Simulation summary

crystal  symmetry  case  theory  softest optical mode frequency at q = 0 (negative if unstable) [cm-1]
rhombohedral COTe  R3m, #160  at 0.5 GPa  r2SCAN+D3(BJ)  88.11
InAl2PSb2  Cm  -  PET-OMat-S (machine-learned potential)  52.69
tetragonal NbAg<sub>4</sub>  I4/m, #87  -  HSE06  112.0
rhombohedral KBiSn<sub>2</sub>O<sub>6</sub>  R3, #146  -  MACE-MPA-0 (machine-learned potential)  107.0
trigonal ordered ZnSe<sub>0.5</sub>Te<sub>0.5</sub>  P3m1, #156  -  PET-OMAD-S (machine-learned potential)  21.94
Y2GdScS6  C2/m  -  SevenNet-0 (machine-learned potential)  59.40
tetragonal ScMnSi  P4/nmm, #129  -  LDA  146.1
tetragonal Ta<sub>8</sub>Co  I4/mmm, #139  -  PBEsol  87.45
tetragonal AgCu<sub>3</sub>Au<sub>3</sub>  I4mm, #107  -  PBEsol  49.79
Cs2Te5  C2/m  -  PBEsol  43.19
rhombohedral Ni<sub>3</sub>Ga<sub>2</sub>Se<sub>2</sub>  R-3m, #166  -  PET-OMat-S (machine-learned potential)  20.86
cubic ZrB<sub>12</sub>  Fm-3m, #225  +2.4% biaxial strain in (111), no Poisson relaxation  r2SCAN  171.5